Within r²SCAN+rVV10, GdTe6Tl9 [I4/m] is found to have a highest mode slope of 6.3 cm-1/GPa, a highest mode Gruneisen parameter of 1.70, a least Gruneisen parameter of modes from 50 cm-1 of 0.9 and a bulk modulus of 30 GPa.

Within r²SCAN, cementite-type CCr3 is found to have a highest mode slope of 5.3 cm-1/GPa, a highest mode Gruneisen parameter of 1.44, a least Gruneisen parameter of modes from 50 cm-1 of 0.06 and a bulk modulus of 184 GPa.

Within r²SCAN, yttrium oxyfluoride (YOF) [P21/c] is found to have a highest mode slope of 5.2 cm-1/GPa, a highest mode Gruneisen parameter of 1.07, a least Gruneisen parameter of modes from 50 cm-1 of -9.2 and a bulk modulus of 127 GPa.

Within r²SCAN, pyrochlore lutetium titanate is found to have a highest mode slope of 4.6 cm-1/GPa, a highest mode Gruneisen parameter of 1.21, a least Gruneisen parameter of modes from 50 cm-1 of 0.02 and a bulk modulus of 211 GPa.

Within r²SCAN, BaLaCuO2(BO3) [P4bm] is found to have a highest mode slope of 4.5 cm-1/GPa, a highest mode Gruneisen parameter of 0.42, a least Gruneisen parameter of modes from 50 cm-1 of -0.06 and a bulk modulus of 114 GPa.

HfBe5 [P6/mmm] was studied in r²SCAN, where its highest mode slope equals 7.3 cm-1/GPa, its highest mode Gruneisen parameter equals 1.34, its least Gruneisen parameter of modes from 50 cm-1 equals 1.04 and its bulk modulus equals 134 GPa.

Within r²SCAN, C36 Laves phase HfZn2 is found to have a highest mode slope of 4.0 cm-1/GPa, a highest mode Gruneisen parameter of 1.80, a least Gruneisen parameter of modes from 50 cm-1 of 1.2 and a bulk modulus of 122 GPa.

BeCd2O3 [Cmc21] was studied in r²SCAN, where its highest mode slope equals 8.8 cm-1/GPa, its highest mode Gruneisen parameter equals 1.59, its least Gruneisen parameter of modes from 50 cm-1 equals -1.1 and its bulk modulus equals 138 GPa.